DFT results

iridium in Fm$\bar{3}$m, substrate-free layer, 1.09 nm thick, parallel to the (110) plane, slab of 8 atomic layers, ordered O adlayer (9.5 atoms/nm²) on the top surface, 300 K, transport along [001] | PBEsol on rescaled r²SCAN geometries (remark: not checked against measurements; for the clean film: a lower magnetic state may have been missed; for the clean film: functionals differ widely on its moments) | fraction of the adsorbate-free film's ballistic conductance along the same lattice direction 0.757
Al3Sc in Pm-3m, free-standing 0.71 nm thick (111) film, 3 atomic layers, with 3.5 F atoms/nm² adsorbed in an ordered layer on the top face, 300 K, current along [10-1] | r2SCAN (remark: not checked against measurements; for the clean film: very sensitive to the Fermi level) | fraction of the adsorbate-free film's ballistic conductance along the same lattice direction 0.833
nickel monosilicide in Pnma, substrate-free layer, 0.84 nm thick, parallel to the (001) plane, 12 atomic planes, both sides ending in Si 0.59 Å above the adjacent Ni plane as cut, ordered H overlayer adsorbed on the upper side at 5.9 atoms nm⁻², current in the [010] direction at 300 K | r2SCAN (remark: not checked against measurements; for the clean film: a slightly lower magnetic state may exist) | fraction of the adsorbate-free film's ballistic conductance along the same lattice direction 0.801
niobium arsenide in I4$_{1}$md, substrate-free layer, 0.59 nm thick, parallel to the (001) plane, thickness: 4 atomic layers, termination: asymmetric (Nb on top), top-side adsorbate: ordered O at 8.3 atoms/nm², temperature: 300 K, transport axis: in-plane <100> with the higher conductance | r2SCAN (remark: not checked against measurements; for the clean film: magnetic here, unlike the bulk, perhaps spuriously) | fraction of the adsorbate-free film's ballistic conductance along the same lattice direction 1.31
rhodium in Fm$\bar{3}$m, substrate-free layer, 1.76 nm thick, parallel to the (111) plane, slab of 8 atomic layers, ordered N adlayer (8 atoms/nm²) on the top surface, 300 K, transport along [1$\bar{2}$1] | PBEsol on rescaled r²SCAN geometries (remark: not checked against measurements; functionals differ widely on its moments; for the clean film: the relaxation wasn't fully converged) | fraction of the adsorbate-free film's ballistic conductance along the same lattice direction 0.910
titanium disilicide in Fddd, substrate-free layer, 1.07 nm thick, parallel to the (001) plane, axes a, b, c in increasing length, film of 5 atomic layers with an ordered O adsorbate layer of 5.1 atoms per nm² on top, conduction along [1$\bar{1}$0] at 300 K | RPBE on rescaled r²SCAN geometries (remark: not checked against measurements; for the clean film: functionals differ widely on its moments) | fraction of the adsorbate-free film's ballistic conductance along the same lattice direction 1.13
molybdenum in Im$\bar{3}$m, substrate-free layer, 0.63 nm thick, parallel to the (100) plane, slab of 4 atomic layers, ordered Cl adlayer (10.1 atoms/nm²) on the top surface, 300 K, transport along [001] | RPBE on rescaled r²SCAN geometries (remark: not checked against measurements; the adsorbed atoms are so close that they probably repel and overlap; for the clean film: functionals differ widely on its moments) | fraction of the adsorbate-free film's ballistic conductance along the same lattice direction 0.443
molybdenum disilicide in I4/mmm, substrate-free layer, 0.78 nm thick, parallel to the (001) plane, 6 atomic planes, both sides ending in Si 1.29 Å above the adjacent Mo plane as cut, ordered O overlayer adsorbed on the upper side at 9.7 atoms nm⁻², current in the [010] direction at 300 K | RPBE on rescaled r²SCAN geometries (remark: not checked against measurements; partly reconstructed from the ideal cut; for the clean film: very sensitive to the Fermi level) | fraction of the adsorbate-free film's ballistic conductance along the same lattice direction 0.840
nickel monoaluminide in Pm$\bar{3}$m, substrate-free layer, 0.72 nm thick, parallel to the (100) plane, 5 atomic layers, Al-terminated on both sides, ordered Cl adlayer of 6.1 atoms/nm² on the top surface, T = 300 K, transport along [011] | r2SCAN (remark: not checked against measurements; for the clean film: a slightly lower magnetic state may exist) | fraction of the adsorbate-free film's ballistic conductance along the same lattice direction 0.659
cobalt monosilicide in P2$_{1}$3, substrate-free layer, 1.1 nm thick, parallel to the (100) plane, 20-atomic-layer slab, both sides Co/Si-terminated and cleaved 0.87 Å above the next Co/Si plane, top side covered by an ordered O overlayer (5.2 atoms nm⁻²), at 300 K, current parallel to the less conductive in-plane <100> axis | PBEsol on rescaled r²SCAN geometries (remark: not checked against measurements; for the clean film: functionals differ widely on its moments) | fraction of the adsorbate-free film's ballistic conductance along the same lattice direction 0.733
tantalum nitride in P$\bar{6}$m2, substrate-free layer, 0.72 nm thick, parallel to the (0001) plane, 5 atomic layers, Ta-terminated on both sides, ordered N adlayer of 6.7 atoms/nm² on the top surface, T = 300 K, transport along [11$\bar{2}$0] | PBEsol + non-self-consistent spin-orbit coupling on rescaled r²SCAN geometries (remark: not checked against measurements; for the clean film: functionals differ widely on its moments) | fraction of the adsorbate-free film's ballistic conductance along the same lattice direction 0.882
RuAl in Pm-3m, free-standing 1.9 nm thick (110) film, 9 atomic layers, with 7.9 F atoms/nm² adsorbed in an ordered layer on the top face, 300 K, current along [1-10] | r2SCAN (remark: not checked against measurements; for the clean film: magnetic here, unlike the bulk, perhaps spuriously; for the clean film: functionals differ widely on its moments) | fraction of the adsorbate-free film's ballistic conductance along the same lattice direction 0.909
MoP in P-6m2, free-standing 0.8 nm thick (0001) film, 5 atomic layers, both faces Mo-terminated, with 5.5 O atoms/nm² adsorbed in an ordered layer on the top face, 300 K, current along [1-100] | RPBE on rescaled r²SCAN geometries (remark: not checked against measurements; for the clean film: functionals differ widely on its moments) | fraction of the adsorbate-free film's ballistic conductance along the same lattice direction 0.645
nickel disilicide in Fm$\bar{3}$m, substrate-free layer, 0.62 nm thick, parallel to the (111) plane, 6 atomic planes, both sides ending in Si 0.78 Å above the adjacent Ni plane as cut, ordered Cl overlayer adsorbed on the upper side at 8 atoms nm⁻², current in the [1$\bar{2}$1] direction at 300 K | r2SCAN (remark: not checked against measurements; for the clean film: a slightly lower magnetic state may exist) | fraction of the adsorbate-free film's ballistic conductance along the same lattice direction 1.12